Simulation summary

We ran r2SCAN on Nb3Ru3Ge2Si in P31m (remark: metallic, and in good metals electrons carry most of the heat) and found that its B/G ratio is 2.15, its speed of longitudinal sound waves is 6.29 km/s, its shear-wave speed cs is 3.37 km/s, its average speed of sound is 3.76 km/s, its ΘD is 453 K and its κ_min is 1.2 W/mK.

We ran r2SCAN on hexagonal RbZnF3 in P63/mmc and found that its B/G ratio is 2.17, its speed of longitudinal sound waves is 4.78 km/s, its shear-wave speed cs is 2.56 km/s, its average speed of sound is 2.85 km/s, its ΘD is 349 K and its κ_min is 0.93 W/mK.

We ran r2SCAN on MgZr₂Pd₃ in P4/mmm (remark: metallic, and in good metals electrons carry most of the heat) and found that its B/G ratio is 4.55, its speed of longitudinal sound waves is 4.30 km/s, its shear-wave speed cs is 1.77 km/s, its average speed of sound is 2.00 km/s, its ΘD is 229 K and its κ_min is 0.64 W/mK.

When MgPd₄Ag₃ in I4/mmm is calculated with r2SCAN (remark: metallic, and in good metals electrons carry most of the heat), the B/G ratio is 3.39, the speed of longitudinal sound waves is 4.25 km/s, the shear-wave speed cs is 1.95 km/s, the average speed of sound is 2.20 km/s, the ΘD is 261 K and the κ_min is 0.72 W/mK.

We ran r2SCAN on ScMgPtAu in F4̄3m (remark: metallic, and in good metals electrons carry most of the heat) and found that its B/G ratio is 3.07, its speed of longitudinal sound waves is 4.00 km/s, its shear-wave speed cs is 1.91 km/s, its average speed of sound is 2.15 km/s, its ΘD is 246 K and its κ_min is 0.65 W/mK.

When Cr₂VO₅ in I4₁/amd is calculated with r2SCAN+U, the B/G ratio is 2.45, the speed of longitudinal sound waves is 8.29 km/s, the shear-wave speed cs is 4.26 km/s, the average speed of sound is 4.78 km/s, the ΘD is 623 K and the κ_min is 1.8 W/mK.

We ran r2SCAN on SrMgAu₂Al₂ in P3̄m1 (remark: metallic, and in good metals electrons carry most of the heat) and found that its B/G ratio is 1.86, its speed of longitudinal sound waves is 4.09 km/s, its shear-wave speed cs is 2.29 km/s, its average speed of sound is 2.54 km/s, its ΘD is 272 K and its κ_min is 0.62 W/mK.

When delta-cadmium(II) iodate is calculated with r2SCAN+rVV10, the B/G ratio is 2.06, the speed of longitudinal sound waves is 3.67 km/s, the shear-wave speed cs is 1.99 km/s, the average speed of sound is 2.22 km/s, the ΘD is 265 K and the κ_min is 0.69 W/mK.

When Fe₂NbSi in Fm3̄m is calculated with r2SCAN (remark: metallic, and in good metals electrons carry most of the heat), the B/G ratio is 1.87, the speed of longitudinal sound waves is 6.62 km/s, the shear-wave speed cs is 3.70 km/s, the average speed of sound is 4.12 km/s, the ΘD is 527 K and the κ_min is 1.4 W/mK.

We ran r2SCAN on Sc₉Te₂ in Cmc2₁ (remark: metallic, and in good metals electrons carry most of the heat) and found that its B/G ratio is 1.70, its speed of longitudinal sound waves is 5.27 km/s, its shear-wave speed cs is 3.02 km/s, its average speed of sound is 3.36 km/s, its ΘD is 347 K and its κ_min is 0.76 W/mK.

When CeAcSbO₂ in I4mm is calculated with r2SCAN (remark: metallic, and in good metals electrons carry most of the heat), the B/G ratio is 1.90, the speed of longitudinal sound waves is 3.57 km/s, the shear-wave speed cs is 1.99 km/s, the average speed of sound is 2.21 km/s, the ΘD is 232 K and the κ_min is 0.52 W/mK.

We ran r2SCAN+U on Zn₂Fe₃CrO₈ in R3̄m and found that its B/G ratio is 2.48, its speed of longitudinal sound waves is 7.36 km/s, its shear-wave speed cs is 3.77 km/s, its average speed of sound is 4.22 km/s, its ΘD is 571 K and its κ_min is 1.7 W/mK.

When K₃SnIrCl₈ in Pmn2₁ is calculated with r2SCAN+rVV10, the B/G ratio is 2.05, the speed of longitudinal sound waves is 3.04 km/s, the shear-wave speed cs is 1.65 km/s, the average speed of sound is 1.84 km/s, the ΘD is 184 K and the κ_min is 0.40 W/mK.

We ran r2SCAN on Sc₄InGeN₂ in P6̄m2 (remark: metallic, and in good metals electrons carry most of the heat) and found that its B/G ratio is 1.46, its speed of longitudinal sound waves is 6.70 km/s, its shear-wave speed cs is 4.01 km/s, its average speed of sound is 4.44 km/s, its ΘD is 522 K and its κ_min is 1.3 W/mK.

We ran r2SCAN on ScPd₂Au₆ in C2/m (remark: metallic, and in good metals electrons carry most of the heat) and found that its B/G ratio is 3.79, its speed of longitudinal sound waves is 3.63 km/s, its shear-wave speed cs is 1.60 km/s, its average speed of sound is 1.81 km/s, its ΘD is 209 K and its κ_min is 0.57 W/mK.

We ran r2SCAN on Sc₂FeAlC in P4/mmm (remark: metallic, and in good metals electrons carry most of the heat) and found that its B/G ratio is 1.43, its speed of longitudinal sound waves is 7.42 km/s, its shear-wave speed cs is 4.46 km/s, its average speed of sound is 4.94 km/s, its ΘD is 589 K and its κ_min is 1.5 W/mK.

We ran r2SCAN on MoIr₅Ga₄ in P4/mmm (remark: metallic, and in good metals electrons carry most of the heat) and found that its B/G ratio is 2.65, its speed of longitudinal sound waves is 4.99 km/s, its shear-wave speed cs is 2.50 km/s, its average speed of sound is 2.80 km/s, its ΘD is 346 K and its κ_min is 0.95 W/mK.

When Rh₅Zn₂GeB₂ in P4/mbm is calculated with r2SCAN (remark: metallic, and in good metals electrons carry most of the heat), the B/G ratio is 2.64, the speed of longitudinal sound waves is 5.86 km/s, the shear-wave speed cs is 2.94 km/s, the average speed of sound is 3.30 km/s, the ΘD is 425 K and the κ_min is 1.2 W/mK.

We ran r2SCAN+rVV10 on La₆Sb₂AsTe₃ in C2/m (remark: metallic, and in good metals electrons carry most of the heat) and found that its B/G ratio is 1.84, its speed of longitudinal sound waves is 4.05 km/s, its shear-wave speed cs is 2.28 km/s, its average speed of sound is 2.53 km/s, its ΘD is 234 K and its κ_min is 0.46 W/mK.

When CuMnAsO₆ in P3̄1c is calculated with r2SCAN+U, the B/G ratio is 1.96, the speed of longitudinal sound waves is 7.24 km/s, the shear-wave speed cs is 3.99 km/s, the average speed of sound is 4.44 km/s, the ΘD is 625 K and the κ_min is 1.9 W/mK.

When Ba₂Pd₂Ag in Immm is calculated with r2SCAN (remark: metallic, and in good metals electrons carry most of the heat), the B/G ratio is 2.79, the speed of longitudinal sound waves is 3.15 km/s, the shear-wave speed cs is 1.55 km/s, the average speed of sound is 1.74 km/s, the ΘD is 173 K and the κ_min is 0.39 W/mK.

When CaPdSn in P-62m is calculated with r2SCAN (remark: metallic, and in good metals electrons carry most of the heat), the B/G ratio is 2.41, the speed of longitudinal sound waves is 4.21 km/s, the shear-wave speed cs is 2.18 km/s, the average speed of sound is 2.44 km/s, the ΘD is 258 K and the κ_min is 0.60 W/mK.

When K₅TlBr₆ in C2/m is calculated with r2SCAN+rVV10, the B/G ratio is 2.11, the speed of longitudinal sound waves is 2.94 km/s, the shear-wave speed cs is 1.59 km/s, the average speed of sound is 1.77 km/s, the ΘD is 161 K and the κ_min is 0.32 W/mK.

We ran r2SCAN+rVV10 on La₅RhSe₄ in I4/mmm (remark: metallic, and in good metals electrons carry most of the heat) and found that its B/G ratio is 2.10, its speed of longitudinal sound waves is 4.21 km/s, its shear-wave speed cs is 2.27 km/s, its average speed of sound is 2.54 km/s, its ΘD is 249 K and its κ_min is 0.53 W/mK.